Simulation summary

[PBE] FeB-type hafnium monosilicide(010) surface, 5.7 Å film: density of states within about 0.2 eV of the Fermi level = 0.385 states/eV per atom
[PBEsol] ordered Sn₀.₂₅Si₀.₇₅O₂ in Immm: computed widest gap near the Fermi level = 3.227 eV, computed gap between filled and empty levels = 3.227 eV
[HSE06@PBE] BaPbSSe in R3m, (11-20) surface, 9.0 Å film: computed band gap = 2.65 eV
[HSE06@PBE] MoSeTe in P3m1, free-standing 2D crystal, 2 layers: computed band gap = 1.16 eV
[PBE] wurtzite GaN in P63mc: static permittivity = 10.9; vs observed: static permittivity 9 (wurtzite)
[LDA] MnV₂ in P3̄m1, titanium substituting for manganese (Ti_Mn), 1 in 9: density of states within about 0.4 eV of the Fermi level = 0.915 states/eV per atom
[PBEsol] AlRh₃ in P6₃/mmc: density of states within about 0.2 eV of the Fermi level = 0.812 states/eV per atom
[PET-OMAD-S (machine-learned potential)] SnSi4GeC6 in Cm: energy of formation = 0.09 eV/atom
[PBE] Bi₂In₂Ni₃(001) surface in C2/m, 15.4 Å film: density of states within about 0.2 eV of the Fermi level = 0.505 states/eV per atom
[LDA] LiInO(110) surface in P4/mmm, 6.2 Å film: surface energy = 0.64 J/m2
[PBE] Al₅GaN₆(101̄0) surface in P31m, 4.7 Å film: ionization energy = 5.40 eV
[PBEsol] Mn₂SmSi₂ in I4/mmm, arsenic substituting for silicon (As_Si), 1 in 10: net spin moment of the cell = 44.38 μB, largest spin moment on one atom = 5.378 μB
[MACE-MPA-0 (machine-learned potential)] HfGe2SiO8 in Pm: volume = 10.0 Å³/atom
[r²SCAN] BiRuO3 in R3c (remark: doubtful): density of states within about 0.4 eV of the Fermi level = 0.606 states/eV per atom
[PBE+D3(BJ)] 1T-titanium(IV) selenide, indium substituting for titanium (In_Ti), 1 in 9: lattice constant a = 3.537 Å, lattice constant c = 5.839 Å, mean distance from the doped site to its 6 nearest neighbours = 2.702 Å, change in volume per atom = 3.177 %
[r²SCAN] VSe2 in P-3m1, As substituting for Se, under +1.5% of biaxial strain in the (0001) plane, 1 in 16 (remark: doubtful): net spin moment of the cell = 0.338 μB
[HSE06@PBE] CdMgZnO3 in P1: computed band gap = 2.56 eV
[PBE0] rutile-type ZrO2 in P42/mnm, N substituting for O, 1 in 16 (remark: doubtful): computed widest gap near the Fermi level = 3.361 eV; vs observed: undoped ZrO2 (phase not stated): band gap 5.8 eV (indirect)
[LDA] MnBiInTe4 in R3m: computed band gap = 0.00 eV
[r²SCAN] cotunnite-type strontium dihydride(001) surface in Pnma, 14.4 Å film: electron affinity = 1.00 eV
[PBE] germanium carbide (GeC) in P6̄m2, neutral germanium self-interstitial (Geᵢ), 36-atom cell, Ge-rich (remark: doubtful: it includes the strain energy of another functional's geometry): defect formation energy = 7.82 eV
[PBE] elemental ruthenium (Ru), (111)-oriented film, about 11 Å thick: work function = 4.93 eV
[PBE+D3(BJ)] PtSnS₄ in C2/m, free-standing 2D crystal, 2 layers: hole mass (harmonic mean over directions) = 0.456 m_e
[HSE06@PBE] ordered In₀.₅Ga₀.₅S in R3m, free-standing 2D crystal, 2 layers: computed band gap = 2.15 eV
[PBE+D3(BJ)] germanium monophosphide (GeP) in C2/m, free-standing 2D crystal, 2 layers: electron affinity = 4.21 eV
[PBEsol] SnZrHf₆O₁₆ in Amm2: hole mass (harmonic mean over directions) = 1.399 m_e
[PBE] gallium(III) antimonide (GaSb) in I4̄m2: volume = 24.9 Å³/atom
[PBE] K5Ca2Bi3 in I4/mmm: lattice constant a = 5.666 Å, lattice constant c = 26.29 Å, density = 3.552 g/cm³, mean distance to the nearest neighbour = 3.552 Å, shortest distance between two atoms = 3.285 Å
[HSE06+D4] In6P2SbAs3 in Pm (remark: doubtful: it includes the strain energy of another functional's geometry): energy of mixing from In3PAs2 and In3PSb2 in the Pmm2 structure = 7.861 meV/atom
[r²SCAN] defect stannite zinc indium selenide(101) surface in I4̄2m, 10.2 Å film: electron affinity = 4.59 eV
[PBEsol] ReWMo2O12 in I4mm: density of states within about 0.4 eV of the Fermi level = 0.139 states/eV per atom, energy of mixing from WMoO6 and ReMoO6 in the P4mm structure = 2.948 meV/atom
[PBEsol] TaHfS₂Se₂ in Pm, free-standing 2D crystal, 2 layers: density of states within about 0.2 eV of the Fermi level = 0.349 states/eV per atom